{"formula": "monoclinic WAs2 (tungsten diarsenide)", "sg": "C2/m", "case": "(20-1)-oriented surface", "xc": "r2SCAN+rVV10", "E_surf [J/m²]": 0.81}
{"formula": "tetragonal La4Bi intermetallic", "sg": "I4/m", "case": "(121)-oriented surface", "xc": "r2SCAN+rVV10", "E_surf [J/m²]": 0.80}
{"formula": "hexagonal B2P4W", "sg": "P6_3mc", "case": "(10-10)-oriented surface", "xc": "r²SCAN", "E_surf [J/m²]": 2.14}
{"formula": "dhcp La", "sg": "P63/mmc", "case": "(10-10) surface", "xc": "PBE", "E_surf [J/m²]": 0.74}